hafnon (HfO₄Si), F-for-O substitution next to an O vacancy defect, charge -2, spin 1/2, about Cs symmetry by r²SCAN on HSE06 geometries -> net spin on all the F atoms 0.00 electrons, net spin on all the Hf atoms 0.47 electrons, net spin on all the O atoms 0.28 electrons, net spin on all the Si atoms 0.25 electrons
bixbyite In₂O₃ in Ia-3, Mg-for-In substitution next to F in an interstitial position, charge -1, spin 1/2, on the In site with 6 O at a mean 2.18 Å, about C1 symmetry by PBEsol on HSE06 geometries (remark: a lower, rearranged state exists) -> net spin on all the F atoms 0.07 electrons, net spin on all the In atoms -0.01 electrons, net spin on all the Mg atoms 0.00 electrons, net spin on all the O atoms 0.94 electrons
MgO, F-for-O substitution next to H in an interstitial position, charge +1, spin 1/2, about C3v symmetry by DD-PBE0 on HSE06 geometries (remark: this charge is never the stable one) -> net spin on all the F atoms 0.05 electrons, net spin on all the H atoms 0.53 electrons, net spin on all the Mg atoms 0.02 electrons, net spin on all the O atoms 0.40 electrons
m-HfO₂, F-for-O substitution next to a Nb-for-Hf substitution, charge -1, spin 1/2, on the O site with 3 Hf at a mean 2.08 Å, about C1 symmetry by DFT-HSE06 (remark: this charge is never the stable one) -> net spin on all the F atoms 0.01 electrons, net spin on all the Hf atoms -0.12 electrons, net spin on all the Nb atoms 0.97 electrons, net spin on all the O atoms 0.13 electrons